Calculated properties

| Crystal | Symmetry | Case | Method | Remark | Result |
|---|---|---|---|---|---|
| Ni_1 on Pd(111) | - | - | transition-state theory on r2SCAN+rVV10 with PBEsol's prefactor | this method missed its lab check on barriers; the slab's magnetism may be an artefact; only a scale, as the barrier is under 3 kT | jump rate per path along the easiest diffusion direction at 400 °C 1.4e+11 s⁻¹ |
| Ge | - | C_Ge, neutral charge state | r2SCAN + T-matrix | not checked against measurements | lowest frequency of resonant phonon scattering, identified from phase shifts, sharp or broad 3.8 THz |
| initially bare GaAs(110), after adsorbing 13.3 F per nm² | - | reaction 1/2 F2(g) → F(surface), 1.35 nm² cell | rev-vdW-DF2//r2SCAN+rVV10 | r2SCAN+rVV10 missed its lab check on metals; a rebuilt layer, which a real surface needn't reach | ΔE_r averaged over coverage from 0 to this value -3.29 eV; average ΔE of reaction over the coverage range from 11.8 per nm² to the present coverage -3.27 eV |
| monoclinic HfO2 | P2_1/c, #14 | Nb_Hf-C_O pair, charge -2, spin 1/2, on the O site with 4 Hf at a mean 2.20 Å, about C1 symmetry, nucleus: Hf with 6 O at 2.08 to 2.29 Å and 1 C at 2.17 Å, 3.88 Å from the atom with the most spin | PBEsol on HSE06 geometries | hardly checked against measurements for such a metal; the isotropic part lacks core polarization | Hf-177 isotropic HFCC 13.6 MHz; ¹⁷⁷Hf anisotropic hyperfine parameter b (A∥ = a + 2b) 0.78 MHz |
| reaction Al(C2H5)2(EtCp)* → Al(C2H5)(EtCp)* + C2H5* on Al/Ir-terminated IrAl(110) | - | - | harmonic transition-state theory on r2SCAN+rVV10//rev-vdW-DF2 | the same calculation in rev-vdW-DF2 missed its lab check on barriers; an adsorbate's ring lies on the surface, and has nearly left its metal | log10 of the forward rate constant in s⁻¹ at 200 °C 8.8; log10 of the forward rate constant in s⁻¹ at 300 °C 9.6; log10 of the forward rate constant in s⁻¹ at 400 °C 10.2; common logarithm of the rate constant of the back reaction in s⁻¹ per site, at 300 °C and unit coverages 7.0 |
| decomposition of surface-bound CO2 to surface-bound CO and O on Ir(211) already carrying 9.1 O adatoms per nm² | - | cell cross-section 1.09 nm^2 | harmonic transition-state theory on rev-vdW-DF2 | this method missed its lab check on clean surfaces' barriers; the layer rearranges into a higher form than its reference, and a lower one may exist; the layer has a lower arrangement that the search missed; the search may have missed a lower arrangement of the layer | common logarithm of the rate constant of the back reaction in s⁻¹ per site, at 300 °C and unit coverages 4.8 |
| non-crystalline In–Ga–Zn oxide with [In]:[Ga]:[Zn] = 3:1:1 | - | metal with a share of the trapped electrons at interstitial H (charge -1; with two electrons trapped on metals) | r2SCAN ΔSCF | not checked against measurements; a learned potential made the glass; most sites may ionize in a larger cell; most sites include a lasting rearrangement of the glass; most sites are probably less stable than at charge +1 | intersite spread in the chemical shift of the Ga 2p photoelectron binding energy (1σ, restricted to the 9 sites where that atom is Ga) 0.20 eV |
| non-crystalline In–Ga–Zn oxide with [In]:[Ga]:[Zn] = 2:1:1 | - | Zn atom (bonded to 4 O; 3.10 Å from the defect) at interstitial H (charge +1; as a hydroxyl; nearest metals Ga at 2.4 Å, Ga at 2.6 Å, Ga at 2.8 Å, In at 3.1 Å and Zn at 3.1 Å) | HSE06 on r2SCAN geometries | such values missed their lab check; a learned potential made the glass | C_Q(⁶⁷Zn) -29.8 MHz |
| gaseous NbF | - | name: niobium monofluoride | binary-encounter-Bethe (BEB) theory on G0W0 levels//ωB97X-D3(BJ) | not checked against measurements | 50 eV total electron ionisation (EI) cross-section 7.57 Å²; 70 eV total electron ionisation (EI) cross-section 7.76 Å²; 100 eV total electron ionisation (EI) cross-section 7.49 Å²; 200 eV total electron ionisation (EI) cross-section 6.00 Å²; 500 eV total electron ionisation (EI) cross-section 3.60 Å²; 1000 eV total electron ionisation (EI) cross-section 2.20 Å² |
| amorphous In-Ga mixed oxide with a molar In-to-Ga ratio of 1:5 | - | O atom (bonded to 1 In and 2 Ga; 3.70 Å from the defect) at an O vacancy holding two H (charge 0; as two H on metals; the missing O was bonded to 1 In and 2 Ga; nearest metals Ga at 2.0 Å, In at 2.0 Å, Ga at 2.4 Å, Ga at 3.0 Å and Ga at 3.2 Å) | r2SCAN | not checked against measurements; a learned potential made the glass; with the core hole its sign may differ | initial-state chemical shift of the O 1s binding energy from its mean in the defect-free film -0.86 eV; O 1s binding energy shift in the initial-state approximation, relative to the same atom without the defect -0.45 eV |
| interfacial P at coincident Cu(111)/w-AlN(0001) (Al-terminated) | - | ground-state solute site, one solute per 0.72 nm² of interface, lattice-matched at 13:9 surface cells with a 13.9° twist, AlN strained by -2.2% and -2.2% | r2SCAN | an idealized interface, with no sites tried inside the AlN | minimum P-Cu distance from the solute 2.48 Å; minimum P-Al distance from the solute 2.48 Å; atoms-in-molecules (AIM) charge of the P solute atom -0.98 e; Voronoi atomic volume of segregated P 12.4 Å³ |
| a-HfO2/a-InGaZn4O7 stack | - | O atom (bonded to 1 Zn at 1.95 Å and 2 Hf at 2.05 to 2.16 Å; 4.1 Å from the defect's centre; at the interface) at an O vacancy with added 2 H (charge +4; 1.2 Å into the amorphous InGaZn4O7 from the interface) in a stack | r2SCAN ΔSCF on HSE06 geometries | atoms' shifts narrowly missed their lab check; one small model of the interface; includes a wider rearrangement of the stack; the passivant doesn't stay bonded at the defect | core-level O 1s binding-energy shift (relative to the mean line inside the atom's own layer without the defect) -0.17 eV |